Simulation summary

Task: estimate the harmonic transition-state theory on r2SCAN+rVV10//rev-vdW-DF2 result for the surface reaction Al(CH3CH(CH2)CH3)2(ads) + TiI4(ads) → Al(CH3CH(CH2)CH3)2I(ads) + TiI3(ads) on Al-terminated γ-TiAl(110) (remark: the same calculation in rev-vdW-DF2 missed its lab check on barriers; the energy of spin polarization is rev-vdW-DF2's; the program warned about an electronic state; close to its periodic image, so may depend on the cell's size; no saddle was found on the path; the slab's lower magnetic state isn't used).
Answer: log10 of the reverse rate coefficient in s⁻¹ per surface site at 300 °C, for unit coverages of the reacting species 0.1

Task: estimate the harmonic transition-state theory on RPBE//rev-vdW-DF2 result for the reaction N2* → 2 N* on Rh(111) precovered with 9.9 O per nm² (1.01 nm² cell) (remark: the layer rearranges into a higher form than its reference, and a lower one may exist; the barrier may be too high, as the path starts above the reactants' lowest state; the search may have missed a lower arrangement of the layer).
Answer: log10 of the reverse rate coefficient in s⁻¹ per surface site at 300 °C, for unit coverages of the reacting species 0.9

Task: estimate the harmonic transition-state theory on r2SCAN+rVV10//rev-vdW-DF2 result for the reaction Si2* → 2 Si* on Ru(10-15) (remark: the same calculation in rev-vdW-DF2 missed its lab check on barriers).
Answer: log10 of the reverse rate coefficient in s⁻¹ per surface site at 300 °C, for unit coverages of the reacting species 2.7

Q: What does harmonic transition-state theory on optB88-vdW//rev-vdW-DF2 give for the elementary step O<sub>2</sub>* → 2 O* on NiAl(110) with mixed Al/Ni termination (remark: the same calculation in rev-vdW-DF2 missed its lab check on barriers; it probably has a faster way to split; no saddle, as the path falls straight to the products; a reactant or product has no intact minimum)?
A: The log10 of the reverse rate coefficient in s⁻¹ per surface site at 300 °C, for unit coverages of the reacting species is -27.2.

Q: What does harmonic transition-state theory on r2SCAN+rVV10//rev-vdW-DF2 give for Si<sub>2</sub>_ad → 2 Si_ad on Ir(111) (remark: the same calculation in rev-vdW-DF2 missed its lab check on barriers; an earlier saddle may be higher; a reactant or product has no intact minimum)?
A: The log10 of the reverse rate coefficient in s⁻¹ per surface site at 300 °C, for unit coverages of the reacting species is 9.1.

Q: What does harmonic transition-state theory on RPBE//rev-vdW-DF2 give for the reaction MoCp2Cl2* + Al(CH3)3* → MoCp2Cl* + Al(CH3)3Cl* on Mo(110) (remark: a pose with a barely broken bond is lower; the barrier may be far too high, as the path may not begin at the reactant's lowest pose; DFT didn't follow the whole path)?
A: The log10 of the reverse rate coefficient in s⁻¹ per surface site at 300 °C, for unit coverages of the reacting species is -13.1.

Q: What does harmonic transition-state theory on optB88-vdW//rev-vdW-DF2 give for the elementary step *PF → *F + *P on the Al/Ir-terminated (110) surface of IrAl (remark: the same calculation in rev-vdW-DF2 missed its lab check on barriers; the saddle has no imaginary mode on a rigid slab; the saddle is mainly another motion than the bond's breaking)?
A: The log10 of the reverse rate coefficient in s⁻¹ per surface site at 300 °C, for unit coverages of the reacting species is 10.5.

Task: estimate the harmonic transition-state theory on optB88-vdW//rev-vdW-DF2 result for SiClN(CH<sub>3</sub>)<sub>2</sub>* dissociation to N(CH<sub>3</sub>)<sub>2</sub>* + SiCl* on Si-terminated MoSi<sub>2</sub>(112) (tetragonal phase) (remark: the same calculation in rev-vdW-DF2 missed its lab check on barriers; the surface itself rearranges).
Answer: log10 of the reverse rate coefficient in s⁻¹ per surface site at 300 °C, for unit coverages of the reacting species 10.3